Computed values

compound & symmetry & case & theory & remark & result & expt. \\
\hline
CoCu(11$\bar{2}$0) surface & P$\bar{6}$m2 & 6.2 Å film & PBE & - & net magnetic moment μ 0.9 μB/atom & - \\
AgCuGa$_2$O$_4$(11$\bar{2}$0) surface & P$\bar{6}$m2 & 4.5 Å film & SCAN & doubtful: it includes the strain energy of another functional's geometry & surface formation energy 1.2 J m-2 & - \\
InSe$_4$V & P2/m & - & LDA & - & average DOS within approximately ±0.2 eV of the Fermi level 0.571 states/eV per atom; spin polarisation near the Fermi level 18.31 %; maximum site-projected spin moment 0.356 μ_B & - \\
Cd4ZnHgTe6 & Pm & - & LDA & doubtful: the gap is so narrow that the bands may be inverted & harmonic mean of the directional hole effective masses 0.060 mₑ & - \\
IrPdSi$_2$ & Pmn2$_1$ & - & PBEsol & - & lattice constant a 3.498 angstrom; unit-cell edge length b 5.424 angstrom; c lattice constant 6.035 angstrom & - \\
CdHgSTe(11$\bar{2}$0) surface & P3m1 & 6.7 Å film & r²SCAN+D4 & doubtful: it includes the strain energy of another functional's geometry & surface formation energy 0.2 J m-2 & - \\
tetragonal PbTiO3 & P4mm & N substituting for O (1-fold site), 16.7% N & PBE & - & lattice constant a 3.807 angstrom; c lattice constant 4.743 angstrom; average nearest-neighbor distance at the doped site 1.864 angstrom; volume change per atom -2.387 % & - \\
Tl3AsSe3 & R3m & - & PBE0 & - & computed band gap 1.9 eV & band gap = 1.3 eV \\